{"formula": "Ga2 O3", "sg": "R-3, rhombohedral", "case": "pressurized to 9 GPa", "xc": "DFT-PBEsol", "lowest optical phonon frequency at Γ (imaginary shown as negative) [cm^-1]": 139.3, "orientationally averaged electronic relative permittivity ε_r,∞": 4.155, "long-wavelength refractive index n_∞ averaged over polarisation directions": 2.038, "measured": "Ga2 O3 (β, C2/m) at ambient pressure: electronic permittivity = 3.53, refractive index = 1.9 (approximate, near infrared)"}
{"formula": "Hg1 Na2 S1 Se3 Si1", "sg": "Cm, monoclinic", "xc": "WC", "directionally averaged hole effective mass (harmonic mean) [m_e]": 0.915}
{"formula": "Pt5 Si1 Sn1", "sg": "P4/mmm, tetragonal", "xc": "OFR2", "electronic density of states near the Fermi level (within about 0.2 eV) [states/eV per atom]": 0.154}
{"formula": "GaSn2", "sg": "C2/m", "xc": "DFT-PBEsol", "remark": "without LO-TO splitting", "highest Γ-point phonon frequency [cm^-1]": 134}